- SiGe₃N₄O₂ (P1, #1): HSE06@PBE calculated max. energy gap near E_F 4.782 eV, calculated energy of the lowest unoccupied state relative to the highest occupied state 4.782 eV
- GaAlFeMnF₁₀ (Cm, #8): DFT-PBE net magnetization 0.6 μ_B/atom
- Ba2Sr4PbSnO2 (P-4m2): SevenNet-0+D3(BJ) (machine-learned potential) E_f -1.6 eV atom⁻¹
- TaTiC₂ (R3̄m, #166), (112̄0) slab, 7.7 Å film: DFT-PBEsol workfunction 4.0 eV
- Ti₅WC₆ (C2/m, #12), (100) slab, 6.4 Å film: DFT-PBE (remark: doubtful: it includes the strain energy of another functional's geometry) E_surf 1.6 J m-2
- Al₁₂Mo (Im3̄, #204), (001) slab, 7.5 Å film: DFT-r2SCAN DOS within ~0.2 eV of E_F 0.371 states/eV per atom
- InGaS3 (R3c), (11-20) surface, 6.4 Å film: PW91 EA 5.0 eV
- beta-Si₃N₄, Ge_Si center, 1 in 12: DFT-PBE substitution energy E_sub 2.5 eV
- TaWSeTe₃ (Pm, #6): DFT-r2SCAN (remark: doubtful: it includes the strain energy of another functional's geometry) E_f -0.3 eV atom⁻¹
- CuMn (R3̄m, #166), (101̄0) slab, 4.9 Å film: rev-vdW-DF2 (remark: doubtful) workfunction 4.6 eV
- hexagonal GaInO₃, neutral Gaᵢ center, 30-atom cell, from the pure elements: PBE+D3(BJ) (remark: doubtful: it includes the strain energy of another functional's geometry) E_f 4.8 eV
- CaN₂ (I4/mmm, #139), Hf_Ca center, 1 in 8: DFT-PBE DOS within ~0.4 eV of E_F 0.424 states/eV per atom